Simulation summary

| Formula | Space group | Case | Functional | Result |
|---|---|---|---|---|
| (100) V2TiN surface | P4/nmm | 9.0 Å thick | DFT-r2SCAN | mean distance to the nearest neighbour 2.092 Å; distance between the film's outermost nuclei 7.383 Å; shortest distance between two atoms 1.858 Å |
| (100) Mo3Ti2 surface | C2/m | 19.0 Å thick | WC | density of states within about 0.2 eV of the Fermi level 1.076 states/eV per atom |